Simulation summary

Within rMS-RPBEl, Ta$_2$NbIr in Fm$\bar{3}$m, No. 225 is found to have a DOS within ~0.2 eV of E$_F$ of 0.426 states/eV per atom and a mean Fermi speed of 3.532 10⁵ m/s.

Within r2SCAN, LaYRu$_2$Co$_2$B$_4$ in C222, No. 21 (+1.5% uniaxial strain along [100], other dimensions held) is found to have a DOS within ~0.2 eV of E$_F$ of 0.235 states/eV per atom, an E$_{strain}$ of 3.138 meV per atom and a uniaxial stress σ (positive in tension) of 4.824 GPa.

Within PBEsol+D3(BJ)+SOC, BaMgPH in P6$_3$mc, No. 186 is found to have a volume per atom of 22 Å³/atom.

HfTiN$_2$O in I4mm, No. 107 (-0.8% biaxial strain in the (110) plane) was studied in r2SCAN, where its ε$_{zz}$ (z normal to the (110) plane) equals 0.428 %.

Within evGW@r2SCAN, Mg$_4$BiSbN$_6$ in Cm, No. 8 is found to have a calculated E$_{gap}$ of 2.4 eV.

SiSn in Imm2, No. 44 (at 2 GPa) was studied in r2SCAN, where its volume per atom equals 28 Å³/atom.

Ge$_6$SiO$_8$ in F$\bar{4}$3m, No. 216 was studied in PBEsol (remark: doubtful), where its m$_h$* (harmonic average over directions) equals 3.937 m_0.

Within r2SCAN, Zn$_2$Cd$_2$SeTe$_3$ in C2, No. 5 (remark: without LO-TO splitting) is found to have a highest optical phonon frequency at Γ of 196 1/cm.

SiGe$_9$ in I$\bar{4}$m2, No. 119 (-0.8% uniaxial strain along [110]) was studied in PBEsol, where its E$_{strain}$ equals 0.431 meV per atom and its uniaxial stress σ (positive in tension) equals -0.762 GPa.

HfW in Fd$\bar{3}$m, No. 227 was studied in PBEsol, where its volume per atom equals 18 Å³/atom.

platinum disulfide in P6$_3$mc, No. 186 was studied in r2SCANh, where its calculated direct gap E$_g$,dir equals 1.790 eV.

Within HSE06+D3, LaHI2 in R3m (remark: without LO-TO splitting) is found to have a highest optical phonon frequency at Γ of 887 1/cm.

AgAl$_3$As$_2$Se$_2$ in P$\bar{4}$m2, No. 115 was studied in LDA, where its volume per atom equals 23 Å³/atom.

Within PBEsol, AlGa$_3$N$_2$As$_2$ in P3m1, No. 156 (remark: without LO-TO splitting) is found to have a highest optical phonon frequency at Γ of 602 1/cm.

infinite-layer SrCuO$_2$ was studied in vdW-DF-cx, where its volume per atom equals 13 Å³/atom.

ZnCdTe$_2$ in Pmn2$_1$, No. 31 was studied in PBEsol, where its volume per atom equals 31 Å³/atom.

TaCoRh2 in P4/mmm was studied in MACE-MPA-0 (machine-learned potential), where its elastic stiffness c44 equals 156.8 GPa, its Poisson's ratio from the Hill-averaged bulk and shear moduli equals 0.284, its speed of sound (longitudinal, polycrystalline) equals 5.855 km s⁻¹, its polycrystalline transverse sound velocity equals 3.216 km s⁻¹ and its Debye temperature (elastic) equals 442.6 K.

As measured, unstrained SiC (cubic, F-43m) has a smallest direct gap of 6.0 eV (300 K). silicon carbide in P4$_2$/mnm, No. 136 (-2% uniaxial strain along [100]) was studied in PBE0, where its calculated direct gap E$_g$,dir equals 4.374 eV.

In$_5$Ga$_2$As$_3$P$_4$ in R3m, No. 160 was studied in PET-MAD-S 1.6 (machine-learned potential), where its elastic stiffness c44 equals 27.79 GPa, its Poisson's ratio from the Hill-averaged bulk and shear moduli equals 0.286, its Vickers hardness predicted by an empirical model equals 4.721 GPa, its speed of sound (longitudinal, polycrystalline) equals 4.575 km s⁻¹, its polycrystalline transverse sound velocity equals 2.505 km s⁻¹ and its Debye temperature (elastic) equals 283.3 K.

Within PBEsol, NaRhS$_2$ in P$\bar{3}$m1, No. 164 is found to have a lowest optical phonon frequency at Γ (imaginary shown as negative) of 123.5 1/cm.

NbNi2 in Fd-3m was studied in OFR2, where its volume per atom equals 13 Å³/atom.

Experiment gives MgSiO3 (enstatite, Pbca) a thermal conductivity of 4.34 W/(m K) (293 K). CaIrO3-type magnesium metasilicate was studied in r2SCAN+D3(BJ), where its lowest optical phonon frequency at Γ (imaginary shown as negative) equals 216.1 1/cm, its orientation-averaged phonon thermal conductivity at 300 K equals 18.33 W m-1 K-1 and its mean κ$_{lat}$ of the monoisotopic crystal at T = 300 K equals 18.68 W m-1 K-1.

LaCuAl$_6$ in P4/mmm, No. 123 was studied in r2SCAN-L, where its DOS within ~0.2 eV of E$_F$ equals 0.277 states/eV per atom.

Within PBEsol on HSE06 bands+SOC, ZnWN$_2$ in P6$_3$/mmc, No. 194 (-2.25% biaxial strain in the (10-10) plane) is found to have an electron mobility averaged over all directions at 300 K of 117.6 cm²/(V s), an average electron mobility in the strained plane at 300 K of 126.8 cm²/(V s), a μ$_e$,⊥(300 K) along the strain-plane normal of 99.08 cm²/(V s), an orientation-averaged mobility of holes at 300 K of 94.01 cm²/(V s), an average hole mobility in the strained plane at 300 K of 85.11 cm²/(V s) and a 300 K hole mobility in the direction normal to the strained plane of 111.8 cm²/(V s).

As measured, LuAsO4 (I41/amd) has a = 6.952, c = 6.23 Å (zircon). zircon-type lutetium arsenate was studied in r2SCAN, where its theoretical density equals 6.847 g cm⁻³, its average nearest-neighbor distance equals 1.788 Å, its length of lattice vector a equals 6.976 Å and its c-axis lattice parameter equals 6.257 Å.

Within PET-MAD-S 1.6 (machine-learned potential), Ca$_5$MgLa$_4$ in P2/m, No. 10 (remark: doubtful: the cell and its end members may not have kept one structure) is found to have a mixing enthalpy with respect to R$\bar{3}$m Ca$_3$La$_2$ and R$\bar{3}$m Mg$_3$La$_2$ of -1.443 meV per atom.

AgAl in Cmcm, No. 63 was studied in HSE06, where its calculated E$_{gap}$ equals 0.0 eV.

Y$_3$Hg$_2$Ga in P4/mmm, No. 123 was studied in PET-OMat-S (machine-learned potential), where its compression modulus equals 63 GPa.

LiLaO$_2$ in R$\bar{3}$m, No. 166 was studied in optPBE-vdW (remark: without LO-TO splitting), where its highest optical phonon frequency at Γ equals 775 1/cm.

Within PBEsol, Ti$_2$VAlC$_2$ in P6$_3$mc, No. 186 is found to have an elastic stiffness c33 of 330.4 GPa, an elastic stiffness c44 of 148.4 GPa, a Poisson's ratio from the Hill-averaged bulk and shear moduli of 0.189, a speed of sound (longitudinal, polycrystalline) of 8.911 km s⁻¹, a polycrystalline transverse sound velocity of 5.517 km s⁻¹ and a Debye temperature (elastic) of 795.8 K.

Within PBE0+SOC, RbIn$_4$I$_5$ in I4/m, No. 87 (+2.25% biaxial strain in the (001) plane, other dimensions held) (remark: without LO-TO splitting) is found to have a highest optical phonon frequency at Γ of 98 1/cm.

NaRhTe2 in R-3m was studied in PBEsol, where its elastic stiffness c33 equals 46.24 GPa, its elastic stiffness c44 equals 15.54 GPa, its Poisson's ratio from the Hill-averaged bulk and shear moduli equals 0.293, its speed of sound (longitudinal, polycrystalline) equals 3.402 km s⁻¹, its polycrystalline transverse sound velocity equals 1.842 km s⁻¹ and its Debye temperature (elastic) equals 209.5 K.